Simulation summary

Q: What does DFT (PBEsol) give for ordered CuIn0.5Al0.5O2 (P-6m2, no. 187) (remark: doubtful: the differences between the cells may be largely numerical noise or rounding)?
A: The hole mass (harmonic mean over directions) is 1.409 m_e.

Task: estimate the DFT-LDA result for rocksalt zinc oxide (Fm-3m, no. 225).
Answer: energy relative to the P42/mnm structure -52.28 meV/atom